Relaxed structures from a DFT study of the gas-phase abstraction Ir(acac)(CO)2 + F → Ir(CH3C(O)CHC(CH2)O)(CO)2 + HF; acac: acetylacetonate

They can include metastable forms and fragments. Learned potentials proposed many of the starting structures.

The reactants' complex (7 C, 1 F, 7 H, 1 Ir and 4 O atoms, doublet), relaxed in ωB97X-D3(BJ):
20
pbc="F F F"
Ir 0.441 1.285 -1.391
C 0.048 -2.914 -0.506
H -0.735 -3.1 -1.257
H 1.002 -3.259 -0.932
H -0.179 -3.482 0.405
C 0.122 -1.431 -0.255
O 0.497 -0.749 -1.269
C -0.194 -0.92 1.011
H -0.505 -1.632 1.773
C -0.087 0.424 1.393
C -0.378 0.826 2.815
H -1.262 1.483 2.815
H -0.567 -0.039 3.463
H 0.468 1.41 3.208
O 0.256 1.395 0.637
C 0.736 1.154 -3.235
O 0.901 1.046 -4.356
C 0.511 3.155 -1.458
O 0.535 4.293 -1.47
F -1.61 1.057 -1.393
